formula & system & functional & remark & principal ¹⁰⁷Ag hyperfine value (smallest in size) [MHz] & principal ¹⁰⁷Ag hyperfine value (middle in size) [MHz] & principal ¹⁰⁷Ag hyperfine value (largest in size) [MHz] & core-polarization part of the isotropic ¹⁰⁷Ag hyperfine coupling [MHz] \\
\hline
hexagonal gallium mononitride & silver substitutional on gallium (AgGa), charge -1, spin 1/2, about C3v symmetry, nucleus: Ag with 4 N at 2.14 to 2.20 Å, part of the defect, 2.14 Å from the atom with the most spin & HSE06 hybrid DFT & transition-metal guests' couplings missed their lab check; the orbital term is left out, and may be large & 28.2 & 116 & 116 & 11.9 \\